First-principles data

Cl on O's site in amorphous In-Ga-Zn oxide (In:Ga:Zn = 2:1:2), at an O site originally bonded to Zn at 1.88 Å, Ga at 2.07 Å, In at 2.16 Å, In at 2.34 Å, Fermi level at the conduction band minimum, against ½Cl2 and ½O2
functional: r2SCAN
remark: a learned potential made the glass; not checked against measurements; one site in one model; in a larger cell the conduction band may take its electrons
E<sub>f</sub> (q = -1): 3.46 eV

H/Si(001)-(2×1), band of the Ge-B stretch of BH2 bonded to two Ge (mixed with the skeletal bend at Ge bonded to B, Ge and two Si; the lower in wavenumber of 2 such; one mode per cell) at the reacting site after the step BH3(g) + H* → BH2* + H2(g) (at a surface Ge atom next to Ge), lateral cell size 2.4 nm²
functional: r2SCAN+rVV10
remark: the product may have lower forms
mean bond distance of the stretching bonds: 2.193 Å
Cartesian IFC between the bonded atoms in the bond direction: 3.6 eV/Å²
contribution of the assigned motion to the band: 69 %

slab model of the monoclinic HfO<sub>2</sub> (001) surface (P21/c, free-standing, 6 cation layers), 2×1 cell, bare, doped with 2 N for O and 1 O vacancy per 53 Å² cell, dopants in the second cation layer
functional: r2SCAN+rVV10
remark: not checked against measurements
solution energy with NH<sub>3</sub> consumed and H<sub>2</sub>O released: 3.418 eV per N
E<sub>vac</sub> offset change vs. undoped film (dopant-side face − far face): -0.19 eV

hydroxylated m-ZrO<sub>2</sub>(-111) at a bridging OH coverage of 4.5 nm⁻², Cl atom (in Cl3Si; bonded to Si, and to Zr of the surface; one of 2 alike) of the adsorbed product of the step O-H* + SiCl4 → O-SiCl3* + HCl, coverage 0.75 × 10¹⁴ cm⁻²
functional: r2SCAN ΔSCF on r2SCAN+rVV10 geometries
remark: its lab check passed, but had no case like this; the product may have lower forms
Cl 2p3/2 core ionization energy (relative to the vacuum level of the surface with no adsorbate, calibrated using one experimental peak): 205.07 eV

V_O in a-In-Ga-Zn-O (In:Ga:Zn = 1:3:2), 168-atom cell, configuration 6
functional: HISS + transition-state theory with r2SCAN prefactors
remark: a learned potential made the glass; not checked against measurements
log10 defect diffusivity (cm²/s), 100 °C, E<sub>F</sub> at conduction band minimum, trapping at q = 0: -38.7
log10 defect diffusivity (cm²/s), 200 °C, E<sub>F</sub> at conduction band minimum, trapping at q = 0: -31.0
log10 defect diffusivity (cm²/s), 300 °C, E<sub>F</sub> at conduction band minimum, trapping at q = 0: -25.9
log10 defect diffusivity (cm²/s), 400 °C, E<sub>F</sub> at conduction band minimum, trapping at q = 0: -22.3

gas-phase dissociative ionization e⁻ + FeCp(OH) → Fe(OH)⁺ + Cp + 2 e⁻
functional: ωB97M-V//ωB97X-D3(BJ)
remark: not checked against measurements
reaction threshold energy from thermochemistry at 0 K: 11.17 eV

interstitial chlorine in amorphous indium zinc oxide (In:Zn = 1:5), site that at charge -1 holds Cl as chloride bridging three Zn cations at 2.38, 2.44 and 2.66 Å, Fermi energy at the conduction band bottom, half of one Cl<sub>2</sub> molecule as reference
functional: DD-PBE0
remark: a learned potential made the glass; not checked against measurements; one site in one model; includes a lasting rearrangement of the glass
E<sub>f</sub> (q = -1): -0.83 eV

a-InGaZnO<sub>4</sub>, Zn atom (bonded to 4 O; 3.60 Å from the defect) at an O vacancy (charge 0; the missing O was bonded to 2 In and 2 Zn; nearest metals In at 1.7 Å, Zn at 1.8 Å, In at 2.4 Å, Ga at 3.0 Å and Zn at 3.5 Å)
functional: LAK on r2SCAN geometries
remark: such values missed their lab check; a learned potential made the glass; includes a lasting rearrangement of the glass
⁶⁷Zn quadrupole coupling C_Q (eQV_zz/h): 11.6 MHz

gaseous MoCl2(CO), name: carbonyldichloromolybdenum
functional: PBE0-D3(BJ)//ωB97X-D3(BJ)
remark: the singlet is spin-contaminated, so the true gap may differ much; a ground state's spin is unsure
quintet-to-singlet electronic energy change: 0.30 eV

Cu (Fm-3m, #225), free-standing wire, 1.99 nm across and running along [110],, 69 atoms per unit cell, T = 300 K, transport along the wire axis
functional: PBEsol on rescaled r2SCAN geometries
remark: not checked against measurements; the k-mesh may miscount a channel
Sharvin conductance: 44.9 G₀
ballistic conductance per unit cross-sectional area: 1.12 ×10¹⁵ S/m²
(G<sub>bal</sub>/A)/(G<sub>bal</sub>/A)_bulk: 0.950
electrical conductivity normalized to the bulk value for the same constant relaxation time: 0.785

low-density amorphous SiO<sub>2</sub>, one HCl molecule, guest in the most stable position of one cell, its centre 3.21 Å from the nearest atom of the empty glass, nearest guest–host pair H–O at 1.95 Å
functional: PBE0-D3(BJ) on r2SCAN+rVV10 geometries
remark: not checked against measurements; the glass is a bond-switching model
solution energy E<sub>sol</sub> (gas-phase reference, negative = bound): -0.39 eV

chlorine substituting for oxygen in amorphous gallium zinc oxide with Ga:Zn = 5:1, site: O, original coordination: 3 Ga (1.83, 1.84, 1.92 Å), Fermi level: CBM, reference states: ½Cl<sub>2</sub> and ½O<sub>2</sub>
functional: HISS
remark: a learned potential made the glass; not checked against measurements; one site in one model; the ion has left its site, so it's more like an interstitial near a neutral vacancy
E<sub>f</sub> (q = -1): 4.23 eV